Q: What does r2SCAN+SOC give for a neutral Se vacancy (site 3 of 4) in SnPt<sub>3</sub>Se<sub>8</sub> (C2/m) (24-atom supercell, referenced to the pure elements) (remark: doubtful: it includes the strain energy of another functional's geometry)?
A: The E<sub>form</sub> is 2.08 eV.

Task: estimate the GGA-PBEsol result for a neutral Zn vacancy (site 1 of 4) in ordered Mg<sub>0.125</sub>Zn<sub>0.875</sub>O (C2) (32-atom supercell, referenced to the pure elements).
Answer: E<sub>form</sub> 5.68 eV

Q: What does r2SCAN+SOC give for a neutral Hf vacancy (next to 3 Ge and 10 Hf) in Hf<sub>3</sub>Ge (P1) (supercell of 32 atoms, under hafnium-rich conditions) (remark: doubtful: it includes the strain energy of another functional's geometry)?
A: The E<sub>form</sub> is 3.13 eV.

Task: estimate the vdW-DF-C09 result for neutral Pd on the Ge site in SrPdMnGe<sub>2</sub> (I-4m2) (25-atom supercell, referenced to the pure elements) (remark: doubtful: it includes the strain energy of another functional's geometry).
Answer: E<sub>form</sub> 0.84 eV

Q: What does GGA-PBEsol give for a neutral Sc vacancy in MgSc<sub>2</sub>ZrO (P4/mmm) (40-atom supercell, referenced to the pure elements)?
A: The E<sub>form</sub> is 2.04 eV.

Task: estimate the PET-OMat-S (machine-learned potential) result for a neutral Ge vacancy in ordered WGe<sub>0.5</sub>Si<sub>1.5</sub> (P2<sub>1</sub>/m) (24-atom supercell, referenced to the pure elements).
Answer: E<sub>form</sub> 1.54 eV

Q: What does r²SCAN give for a neutral As vacancy (site 3 of 3) in Ba<sub>2</sub>MgCu<sub>3</sub>As<sub>4</sub> (P-4m2) (30-atom supercell, referenced to the pure elements)?
A: The E<sub>form</sub> is 3.15 eV.

Q: What does r²SCAN give for a neutral In vacancy (site 4 of 5) in In<sub>5</sub>AlAs<sub>6</sub> (P3m1) (36-atom supercell, referenced to the pure elements)?
A: The E<sub>form</sub> is 3.78 eV.

Q: What does r²SCAN give for a neutral Zn vacancy (site 1 of 2) in Zn<sub>3</sub>GaAl<sub>12</sub> (P4/mmm) (32-atom supercell, referenced to the pure elements)?
A: The E<sub>form</sub> is 0.65 eV.

Q: What does r²SCAN give for a neutral Hf vacancy (site 4 of 4) in Hf<sub>4</sub>Zr<sub>2</sub>C<sub>3</sub>N<sub>3</sub> (Pmm2) (24-atom supercell, referenced to the pure elements)?
A: The E<sub>form</sub> is 4.77 eV.

Task: estimate the r2SCAN+D3(BJ) result for a neutral native As interstitial in As (P-3m1) (36-atom supercell, referenced to the pure elements).
Answer: E<sub>form</sub> 1.98 eV

Task: estimate the GGA-PBEsol result for a neutral Cu-on-Sc antisite (12-fold site) in Sc2Cu2Si3 (P21/m) (28-atom cell, from the pure elements).
Answer: E<sub>form</sub> 3.04 eV

Q: What does r²SCAN give for a neutral O vacancy (3-fold site) in BaNi<sub>2</sub>Sn<sub>2</sub>O<sub>7</sub> (I4/mmm) (24-atom supercell, referenced to the pure elements) (remark: not the ground state; doubtful: it includes the strain energy of another functional's geometry)?
A: The E<sub>form</sub> is 4.70 eV.

Q: What does PET-OMat-S (machine-learned potential) give for neutral interstitial B in EuMn<sub>2</sub>As<sub>2</sub> (P-3m1) (30-atom supercell, referenced to the pure elements)?
A: The E<sub>form</sub> is -0.18 eV.

Q: What does GGA-PBEsol give for neutral Zn on the Sb site (4-fold site) in Ca<sub>3</sub>Cu<sub>2</sub>Zn<sub>2</sub>Sb<sub>4</sub> (P-3m1) (44-atom supercell, referenced to the pure elements)?
A: The E<sub>form</sub> is 1.43 eV.

Q: What does r²SCAN give for a neutral Bi vacancy in Bi (P63/mmc) (32-atom cell, from the pure elements)?
A: The E<sub>form</sub> is 1.40 eV.
In the lab, Bi (rhombohedral, R-3m) shows a vacancy formation energy of 0.35 eV.

Q: What does HSE give for a neutral Ca vacancy (next to 3 Ca, 1 In and 12 Rh) in Ca3Rh8In (Cm) (36-atom cell, from the pure elements) (remark: doubtful: it includes the strain energy of another functional's geometry)?
A: The E<sub>form</sub> is 2.78 eV.

Task: estimate the SevenNet-0 (machine-learned potential) result for a neutral Ir vacancy in ScTiIrCo (F-43m) (32-atom supercell, referenced to the pure elements).
Answer: E<sub>form</sub> 2.47 eV

Task: estimate the GGA-PBEsol result for a neutral Si vacancy (site 5 of 8) in SnGe<sub>2</sub>Si<sub>4</sub> (R3m) (42-atom supercell, referenced to the pure elements) (remark: doubtful: it relaxed to a cell whose proportions differ from the given one's by over 8%).
Answer: E<sub>form</sub> 1.00 eV

Task: estimate the MS-B86bl result for a neutral O vacancy (1-fold site) in SrHfV<sub>2</sub>O<sub>8</sub> (P-3m1) (36-atom supercell, referenced to the pure elements) (remark: doubtful: it includes the strain energy of another functional's geometry).
Answer: E<sub>form</sub> 4.26 eV

Q: What does MACE-MPA-0 (machine-learned potential) give for a neutral Sb vacancy in InNiSb (F-43m) (24-atom supercell, referenced to the pure elements)?
A: The E<sub>form</sub> is 1.15 eV.

Task: estimate the HSE result for neutral Sn on the Cu site (site 2 of 4) in ScCu<sub>8</sub>Sn<sub>3</sub> (P3m1) (36-atom supercell, referenced to the pure elements) (remark: doubtful: it includes the strain energy of another functional's geometry).
Answer: E<sub>form</sub> 1.18 eV

Task: estimate the r²SCAN result for a neutral Pd-on-Mg antisite in MgPd2Cu (P4/mmm) (32-atom cell, from the pure elements).
Answer: E<sub>form</sub> 1.60 eV

Q: What does HSE give for a neutral Ti vacancy (next to 8 Ru) in Ti5Ru8Al3 (P2/m) (32-atom cell, from the pure elements) (remark: doubtful: it includes the strain energy of another functional's geometry)?
A: The E<sub>form</sub> is 6.42 eV.